Within r2SCAN+rVV10, InCl3 in R-3c, no. 167 is found to have an average volume per atom of 24.1 Å³/atom.

K3InBr4 in R3m, no. 160 was studied in HSE06 hybrid DFT, where its theoretical smallest direct band-gap energy Eg,dir equals 2.72 eV.

Within RPBE against the same mixture, ordered Ge0.5Si0.5O2 in R3, no. 146 (compare: mixture) is found to have a RPBE energy relative to the mixture of competing phases of -44 meV atom⁻¹.

V6PtAu in Pm-3 was studied in r2SCAN meta-GGA, where its average volume per atom equals 14.2 Å³/atom.

Within r2SCAN meta-GGA, Fe2CuGe in F-43m, no. 216 is found to have a ρ_calc of 8.38 g/cm3, an E_coh per atom of 4.20 eV per atom and a DOS at EF of 0.497 per eV per atom.

Within r2SCAN+rVV10, TlRhSn2S6 in C2/m, no. 12 is found to have a net magnetic moment μ of 0.00 μB/atom.

Fe7Ni in Im-3m, no. 229 was studied in r2SCAN meta-GGA, where its net magnetic moment μ equals 2.46 μB/atom.

CsVMoCl6 in P3m1, no. 156 was studied in r2SCAN+U+rVV10, where its ρ_calc equals 2.95 g/cm3.